DFT results

formula & space group & case & method & remark & result \\
\hline
elpasolite ErNaRb$_2$F$_6$ & - & - & r²SCAN & - & formation energy from the elements -3.62 eV/atom \\
SrZrAs$_2$O$_8$ & No. 12 & - & r²SCAN & - & shortest As–O bond length 1.65 Å; shortest Zr–O bond length 2.04 Å; shortest Sr–O bond length 2.56 Å \\
InScY$_2$S$_6$ & No. 146 & - & r²SCAN & - & Y phonon band center 140 cm⁻¹; Sc phonon band center 201 cm⁻¹; In phonon band center 110 cm⁻¹; S phonon band center 226 cm⁻¹ \\
Ag$_2$EuSi$_2$ & No. 139 & - & GGA-PBEsol & - & plasma frequency per spin channel 2.6 eV; Fermi-level DOS for each spin direction 0.23 per eV per atom; electron–phonon coupling constant λ for each spin channel 0.13; transport electron-phonon coupling constant for each spin channel 0.15 \\
NiFeO$_5$P & No. 62 & - & r2SCAN+U & - & Ni phonon band center 218 cm⁻¹; Fe phonon band center 255 cm⁻¹; P phonon band center 648 cm⁻¹; O phonon band center 505 cm⁻¹ \\
VAgCaO$_4$ & No. 62 & - & r²SCAN & without LO-TO splitting & top zone-centre optical mode 889 cm⁻¹ \\
MnP$_2$O$_6$ & No. 15 & T = 300 K & r2SCAN+U & - & κ$_{ph}$ ∥ a 2.7 W/(m·K); b-axis lattice thermal conductivity 2.5 W/(m·K); lattice thermal conductivity κ$_l$ in the c direction 7.6 W/(m·K) \\
ordered Ag$_2$Se$_{0.5}$S$_{0.5}$ & No. 99 & - & r²SCAN & without LO-TO splitting & top zone-centre optical mode 277 cm⁻¹ \\
rhombohedral CrBr$_3$ & - & T = 300 K & r2SCAN+U+rVV10 & - & κ$_{ph}$ ∥ a 5.7 W/(m·K); b-axis lattice thermal conductivity 5.7 W/(m·K); lattice thermal conductivity κ$_l$ in the c direction 0.82 W/(m·K) \\
SrCaZnSbAs & Cmc21 & - & r2SCAN+rVV10 and r2SCAN & signs depend on the cell's orientation & piezoelectric stress constant (e$_{15}$) 0.15 C/m²; piezoelectric stress constant (e$_{24}$) 0.31 C/m²; piezoelectric stress constant (e$_{31}$) 0.16 C/m²; piezoelectric stress constant (e$_{32}$) 0.43 C/m²; piezoelectric stress constant (e$_{33}$) -0.51 C/m² \\
Mo$_2$Er$_2$C$_3$ & No. 12 & electrons & r2SCAN with spin–orbit coupling & The undoped crystal's own electrons and holes change the coefficient by 10 μV/K or more up to 10²⁰ per cm³ at 300 K, up to 10²¹ at 600 K and up to 10²¹ at 900 K, and the second set's often at heavier doping and lower temperature too. Those values hang on the overlap, and on giving electrons and holes the same relaxation time. r2SCAN can close a real gap & thermopower S with 1e+18 carriers/cm³ at 900 K -15 μV/K; thermopower S with 1e+19 carriers/cm³ at 900 K -15 μV/K; thermopower S with 1e+20 carriers/cm³ at 900 K -16 μV/K; thermopower S with 1e+21 carriers/cm³ at 900 K -19 μV/K \\
L12 Ni$_3$Ge & - & - & r²SCAN & - & phonon energy at 50% accumulation of the 77 K electrical resistivity 14 meV \\
V$_2$Mn$_2$BaO$_8$ & No. 142 & - & r2SCAN+U & - & magnetic moment per atom 0.00 μ_B/atom \\
Ag$_2$KPS$_4$ & No. 121 & - & r2SCAN with spin–orbit coupling & - & σ/τ (undoped, 900 K) 0.00017 ×10¹⁸ per Ω m s \\
TmFeO3 & Pnma & - & r2SCAN+U & - & root-mean-square displacement of Tm along one axis at 0 K 0.031 Å; root-mean-square displacement of Fe along one axis at 0 K 0.037 Å; root-mean-square displacement of O along one axis at 0 K 0.054 Å \\
cubic ZrC & - & - & r²SCAN & - & vibrational free energy at 50 K 69 meV/atom; vibrational free energy at 100 K 68 meV/atom; vibrational free energy at 200 K 62 meV/atom; vibrational free energy at 298 K 48 meV/atom; vibrational free energy at 600 K -30 meV/atom; vibrational free energy at 1000 K -189 meV/atom \\
OsNa$_2$O$_4$ & No. 189 & holes & r2SCAN with spin–orbit coupling & The undoped crystal's own electrons and holes change the coefficient by 10 μV/K or more up to 10¹⁹ per cm³ at 600 K and up to 10²⁰ at 900 K, and the second set's often at heavier doping and lower temperature too. Those values hang on the gap, and on giving electrons and holes the same relaxation time. r2SCAN usually makes a gap too narrow. HSE06 gives these bands a gap of 1.79 eV & thermopower S with 1e+18 carriers/cm³ at 900 K 385 μV/K; thermopower S with 1e+19 carriers/cm³ at 900 K 386 μV/K; thermopower S with 1e+20 carriers/cm³ at 900 K 375 μV/K; thermopower S with 1e+21 carriers/cm³ at 900 K 234 μV/K \\
Ga7Te10 & R32 & holes & r2SCAN with spin–orbit coupling & The undoped crystal's own electrons and holes change the coefficient by 10 μV/K or more up to 10¹⁹ per cm³ at 900 K, and the second set's often at heavier doping and lower temperature too. Those values hang on the gap, and on giving electrons and holes the same relaxation time. r2SCAN usually makes a gap too narrow. In the DFT code and without spin-orbit coupling, HSE06 gives these bands a gap of 1.58 eV & thermopower S with 1e+18 carriers/cm³ at 600 K 645 μV/K; thermopower S with 1e+19 carriers/cm³ at 600 K 448 μV/K; thermopower S with 1e+20 carriers/cm³ at 600 K 249 μV/K; thermopower S with 1e+21 carriers/cm³ at 600 K 51 μV/K \\
V$_4$Ag$_2$CaO$_{12}$ & No. 125 & - & r²SCAN & - & phonon cut-off frequency ν$_{max}$ 974 cm⁻¹; highest zone-center longitudinal optical phonon frequency 963 cm⁻¹; phonon band centre 369 cm⁻¹; T$_D$ derived from the average phonon frequency 709 K; max. phononic bandgap width 119 cm⁻¹; ZPE 68.7 meV/atom \\
zinc-blende BeS & No. 216 & - & r²SCAN & - & ω$_{LO}$,max 674 cm⁻¹ \\
Na$_2$SeO$_3$ & No. 14 & - & r²SCAN & without LO-TO splitting & top zone-centre optical mode 788 cm⁻¹ \\
Bi$_2$O$_2$Te & No. 139 & Bi 4f core level, reference: bismuth, in space group 166 & r²SCAN & - & core-level-to-VBM binding energy difference 158.46 eV; XPS binding energy shift 1.46 eV; ΔBE (initial-state contribution) 0.89 eV; relaxation contribution to the binding energy shift 0.57 eV \\
PdHfAs & No. 189 & - & r²SCAN & - & phonon cutoff energy 30 meV \\
ScPdLaSe$_3$ & No. 11 & electrons & r2SCAN with spin–orbit coupling & The undoped crystal's own electrons and holes change the coefficient by 10 μV/K or more up to 10²⁰ per cm³ at 300 K, up to 10²⁰ at 600 K and up to 10²⁰ at 900 K, and the second set's often at heavier doping and lower temperature too. Those values hang on the overlap, and on giving electrons and holes the same relaxation time. r2SCAN can close a real gap. HSE06 gives these bands a gap of 0.21 eV & thermopower S with 1e+18 carriers/cm³ at 300 K -20 μV/K; thermopower S with 1e+19 carriers/cm³ at 300 K -33 μV/K; thermopower S with 1e+20 carriers/cm³ at 300 K -73 μV/K; thermopower S with 1e+21 carriers/cm³ at 300 K -23 μV/K \\
Sn$_3$Se$_2$S$_2$ & No. 12 & - & HSE06 with spin–orbit coupling & - & undoped Seebeck coefficient along the best-conducting direction at 600 K -651 μV/K; undoped Seebeck coefficient along the best-conducting direction at 900 K -431 μV/K; S (undoped, second-best conducting axis, 600 K) -474 μV/K; S (undoped, second-best conducting axis, 900 K) -376 μV/K; undoped Seebeck coefficient along the third-best conducting direction at 600 K 453 μV/K; undoped Seebeck coefficient along the third-best conducting direction at 900 K 232 μV/K \\
Ni$_4$TiHf$_2$Sb$_4$ & No. 121 & - & r²SCAN & signs depend on the cell's orientation & electro-optical coefficient r41 0.86 pm/V; electro-optical coefficient r63 0.82 pm/V \\
IrZr$_3$Sc$_3$Te$_2$ & No. 189 & - & PBEsol with spin–orbit coupling & - & phonon energy at 50% accumulation of the 77 K electrical resistivity 7.5 meV \\
Ru$_3$Sr$_2$O$_8$ & No. 12 & - & HSE & - & high-frequency dielectric constant ε$_∞$ 5.21; real part of the refractive index 2.28; birefringence 0.643; reflectivity below the band gap 0.153; electronic dipole polarizability 25.1 Å³ per formula unit \\
FeSr$_2$H$_6$ & No. 225 & - & r²SCAN & - & cell volume per atom 11.3 Å3/atom \\
Si$_5$O$_{25}$P$_6$ & No. 148 & electrons & r2SCAN with spin–orbit coupling & - & maximum power factor divided by relaxation time at 300 K 3.1 ×10¹⁰ W/(m K² s); maximum power factor divided by relaxation time at 600 K 8.5 ×10¹⁰ W/(m K² s); maximum power factor divided by relaxation time at 900 K 15 ×10¹⁰ W/(m K² s) \\
Ca$_3$GeS$_4$ & No. 25 & - & HSE & - & high-frequency dielectric constant ε$_∞$ 6.37; real part of the refractive index 2.52; birefringence 0.287; reflectivity below the band gap 0.187; electronic dipole polarizability 27.8 Å³ per formula unit \\
TeO3 & R-3c & - & r²SCAN & without LO-TO splitting & top zone-centre optical mode 847 cm⁻¹ \\